Simulation summary

[the Boltzmann equation for a metal (on r2SCAN's electron-phonon coupling, with PBEsol's spin-orbit correction)] NaCuSn2 (Cmcm, no. 63): mean free path of electrons at 300 K in r2SCAN, with any correction for spin-orbit coupling = 9.0 nm, phonon-limited resistivity at 300 K in r2SCAN, with any correction for spin-orbit coupling = 24.33 μΩ cm, resistivity at 300 K of a square wire 8 nm wide in r2SCAN, with any correction for spin-orbit coupling = 45.8 μΩ cm, Drude lifetime of the electrons at 300 K in r2SCAN, with any correction for spin-orbit coupling = 8.9 fs, ratio of the highest to the lowest resistivity by direction in r2SCAN, with any correction for spin-orbit coupling = 1.11, phonon-limited resistivity at 300 K along the best direction in r2SCAN, with any correction for spin-orbit coupling = 22.97 μΩ cm
[the Boltzmann equation for a metal (on r2SCAN's electron-phonon coupling, with PBEsol's spin-orbit correction)] Hf4N (Pm-3m, no. 221): mean free path of electrons at 300 K in r2SCAN, with any correction for spin-orbit coupling = 3.7 nm, phonon-limited resistivity at 300 K in r2SCAN, with any correction for spin-orbit coupling = 35.88 μΩ cm, resistivity at 300 K of a square wire 8 nm wide in r2SCAN, with any correction for spin-orbit coupling = 46.6 μΩ cm, Drude lifetime of the electrons at 300 K in r2SCAN, with any correction for spin-orbit coupling = 8.8 fs, ratio of the highest to the lowest resistivity by direction in r2SCAN, with any correction for spin-orbit coupling = 1.00, phonon-limited resistivity at 300 K along the best direction in r2SCAN, with any correction for spin-orbit coupling = 35.88 μΩ cm
[phonons alone in r2SCAN, at 300 K] YCu2Al (Fm-3m): mean free path of electrons at 300 K in r2SCAN, with any correction for spin-orbit coupling = 5.7 nm, phonon-limited resistivity at 300 K in r2SCAN, with any correction for spin-orbit coupling = 27.64 μΩ cm
[phonons alone in r2SCAN, at 300 K] Y3GaN (Pm-3m): mean free path of electrons at 300 K in r2SCAN, with any correction for spin-orbit coupling = 8.7 nm, phonon-limited resistivity at 300 K = 26.91 μΩ cm
[phonons alone in r2SCAN, at 300 K] Sc3Mg2Zr (P4/mmm, no. 123): mean free path of electrons at 300 K in r2SCAN, with any correction for spin-orbit coupling = 5.0 nm, phonon-limited resistivity at 300 K in r2SCAN, with any correction for spin-orbit coupling = 44.20 μΩ cm
[phonons alone in r2SCAN, at 300 K] ScRh3Ge2 (P63/mmc): mean free path of electrons at 300 K in r2SCAN, with any correction for spin-orbit coupling = 11.3 nm, phonon-limited resistivity at 300 K = 11.61 μΩ cm
[the Boltzmann equation for a metal (on r2SCAN's electron-phonon coupling, with PBEsol's spin-orbit correction)] TaGe2 (P6222, no. 180): mean free path of electrons at 300 K in r2SCAN, with any correction for spin-orbit coupling = 5.5 nm, phonon-limited resistivity at 300 K in r2SCAN, with any correction for spin-orbit coupling = 43.52 μΩ cm, resistivity at 300 K of a square wire 8 nm wide in r2SCAN, with any correction for spin-orbit coupling = 56.6 μΩ cm, Drude lifetime of the electrons at 300 K in r2SCAN, with any correction for spin-orbit coupling = 7.8 fs, ratio of the highest to the lowest resistivity by direction in r2SCAN, with any correction for spin-orbit coupling = 1.08, phonon-limited resistivity at 300 K along the best direction in r2SCAN, with any correction for spin-orbit coupling = 41.33 μΩ cm
[the Boltzmann equation for a metal (on r2SCAN's electron-phonon coupling, with PBEsol's spin-orbit correction)] Y3SnN2 (P63/mmc, no. 194): mean free path of electrons at 300 K in r2SCAN, with any correction for spin-orbit coupling = 10.4 nm, phonon-limited resistivity at 300 K = 27.57 μΩ cm, resistivity at 300 K of a square wire 8 nm wide in r2SCAN, with any correction for spin-orbit coupling = 35.2 μΩ cm, Drude lifetime of the electrons at 300 K in r2SCAN, with any correction for spin-orbit coupling = 14.2 fs, ratio of the highest to the lowest resistivity by direction in r2SCAN, with any correction for spin-orbit coupling = 7.94, phonon-limited resistivity at 300 K along the best direction in r2SCAN, with any correction for spin-orbit coupling = 19.54 μΩ cm
[the Boltzmann equation for a metal (on r2SCAN's electron-phonon coupling, with PBEsol's spin-orbit correction)] Hf2ZrC2 (R-3m): mean free path of electrons at 300 K in r2SCAN, with any correction for spin-orbit coupling = 7.3 nm, phonon-limited resistivity at 300 K in r2SCAN, with any correction for spin-orbit coupling = 27.62 μΩ cm, resistivity at 300 K of a square wire 8 nm wide in r2SCAN, with any correction for spin-orbit coupling = 41.7 μΩ cm, Drude lifetime of the electrons at 300 K in r2SCAN, with any correction for spin-orbit coupling = 14.1 fs, ratio of the highest to the lowest resistivity by direction in r2SCAN, with any correction for spin-orbit coupling = 1.47, phonon-limited resistivity at 300 K along the best direction in r2SCAN, with any correction for spin-orbit coupling = 24.69 μΩ cm
[the Boltzmann equation for a metal (on r2SCAN's electron-phonon coupling, with PBEsol's spin-orbit correction)] Nb4SnC2 (Cmcm, no. 63): mean free path of electrons at 300 K in r2SCAN, with any correction for spin-orbit coupling = 2.3 nm, phonon-limited resistivity at 300 K in r2SCAN, with any correction for spin-orbit coupling = 89.01 μΩ cm, resistivity at 300 K of a square wire 8 nm wide in r2SCAN, with any correction for spin-orbit coupling = 79.3 μΩ cm, Drude lifetime of the electrons at 300 K in r2SCAN, with any correction for spin-orbit coupling = 6.2 fs, ratio of the highest to the lowest resistivity by direction = 1.66, phonon-limited resistivity at 300 K along the best direction = 66.52 μΩ cm
[phonons alone in r2SCAN, at 300 K] Zr6AlO (R-3, no. 148): mean free path of electrons at 300 K in r2SCAN, with any correction for spin-orbit coupling = 1.9 nm, phonon-limited resistivity at 300 K in r2SCAN, with any correction for spin-orbit coupling = 105.53 μΩ cm
[phonons alone in r2SCAN, at 300 K] Mg3Ag2 (I4/mmm, no. 139): mean free path of electrons at 300 K in r2SCAN, with any correction for spin-orbit coupling = 25.6 nm, phonon-limited resistivity at 300 K in r2SCAN, with any correction for spin-orbit coupling = 4.36 μΩ cm
[phonons alone in r2SCAN, at 300 K] SrAg12 (I4/mmm, no. 139): mean free path of electrons at 300 K in r2SCAN, with any correction for spin-orbit coupling = 18.4 nm, phonon-limited resistivity at 300 K = 7.62 μΩ cm
[phonons alone in r2SCAN, at 300 K] Sc6AsS3 (P21/m, no. 11): mean free path of electrons at 300 K in r2SCAN, with any correction for spin-orbit coupling = 2.7 nm, phonon-limited resistivity at 300 K = 147.57 μΩ cm
[phonons alone in r2SCAN, at 300 K] InNbS2 (P-6m2, no. 187): mean free path of electrons at 300 K in r2SCAN, with any correction for spin-orbit coupling = 5.4 nm, phonon-limited resistivity at 300 K = 70.88 μΩ cm
[the Boltzmann equation for a metal (on r2SCAN's electron-phonon coupling, with PBEsol's spin-orbit correction)] HfNbC2 (R-3m, no. 166): mean free path of electrons at 300 K in r2SCAN, with any correction for spin-orbit coupling = 5.1 nm, phonon-limited resistivity at 300 K = 21.56 μΩ cm, resistivity at 300 K of a square wire 8 nm wide in r2SCAN, with any correction for spin-orbit coupling = 34.6 μΩ cm, Drude lifetime of the electrons at 300 K in r2SCAN, with any correction for spin-orbit coupling = 6.7 fs, ratio of the highest to the lowest resistivity by direction in r2SCAN, with any correction for spin-orbit coupling = 1.14, phonon-limited resistivity at 300 K along the best direction in r2SCAN, with any correction for spin-orbit coupling = 19.77 μΩ cm
[phonons alone in r2SCAN, at 300 K] Y2AsBr2 (P-3m1): mean free path of electrons at 300 K in r2SCAN, with any correction for spin-orbit coupling = 9.0 nm, phonon-limited resistivity at 300 K = 35.17 μΩ cm
[the Boltzmann equation for a metal (on r2SCAN's electron-phonon coupling, with PBEsol's spin-orbit correction)] Ba3Cu4Sb4 (C2/m): mean free path of electrons at 300 K in r2SCAN, with any correction for spin-orbit coupling = 8.1 nm, phonon-limited resistivity at 300 K = 104.29 μΩ cm, resistivity at 300 K of a square wire 8 nm wide in r2SCAN, with any correction for spin-orbit coupling = 98.0 μΩ cm, Drude lifetime of the electrons at 300 K in r2SCAN, with any correction for spin-orbit coupling = 18.2 fs, ratio of the highest to the lowest resistivity by direction in r2SCAN, with any correction for spin-orbit coupling = 15.68, phonon-limited resistivity at 300 K along the best direction in r2SCAN, with any correction for spin-orbit coupling = 60.40 μΩ cm
[phonons alone in r2SCAN, at 300 K] In2Ti5N3 (R-3m, no. 166): mean free path of electrons at 300 K in r2SCAN, with any correction for spin-orbit coupling = 3.7 nm, phonon-limited resistivity at 300 K = 59.30 μΩ cm
[phonons alone in r2SCAN, at 300 K] Ti2ZnN (P63/mmc, no. 194): mean free path of electrons at 300 K in r2SCAN, with any correction for spin-orbit coupling = 5.3 nm, phonon-limited resistivity at 300 K = 34.67 μΩ cm
[the Boltzmann equation for a metal (on r2SCAN's electron-phonon coupling, with PBEsol's spin-orbit correction)] PtZn2Ga (P63/mmc, no. 194): mean free path of electrons at 300 K in r2SCAN, with any correction for spin-orbit coupling = 10.4 nm, phonon-limited resistivity at 300 K = 14.33 μΩ cm, resistivity at 300 K of a square wire 8 nm wide in r2SCAN, with any correction for spin-orbit coupling = 22.8 μΩ cm, Drude lifetime of the electrons at 300 K in r2SCAN, with any correction for spin-orbit coupling = 9.7 fs, ratio of the highest to the lowest resistivity by direction in r2SCAN, with any correction for spin-orbit coupling = 3.02, phonon-limited resistivity at 300 K along the best direction in r2SCAN, with any correction for spin-orbit coupling = 11.13 μΩ cm
[phonons alone in r2SCAN, at 300 K] In3S4 (Fd-3m, no. 227): mean free path of electrons at 300 K in r2SCAN, with any correction for spin-orbit coupling = 1.8 nm, phonon-limited resistivity at 300 K = 145.25 μΩ cm
[the Boltzmann equation for a metal (on r2SCAN's electron-phonon coupling, with PBEsol's spin-orbit correction)] Hf4MoN4 (I4/m): mean free path of electrons at 300 K in r2SCAN, with any correction for spin-orbit coupling = 11.4 nm, phonon-limited resistivity at 300 K in r2SCAN, with any correction for spin-orbit coupling = 40.32 μΩ cm, resistivity at 300 K of a square wire 8 nm wide in r2SCAN, with any correction for spin-orbit coupling = 63.1 μΩ cm, Drude lifetime of the electrons at 300 K in r2SCAN, with any correction for spin-orbit coupling = 14.4 fs, ratio of the highest to the lowest resistivity by direction = 3.16, phonon-limited resistivity at 300 K along the best direction = 31.13 μΩ cm
[phonons alone in r2SCAN, at 300 K] PrNiIn4 (Cmcm): mean free path of electrons at 300 K in r2SCAN, with any correction for spin-orbit coupling = 8.4 nm, phonon-limited resistivity at 300 K in r2SCAN, with any correction for spin-orbit coupling = 25.48 μΩ cm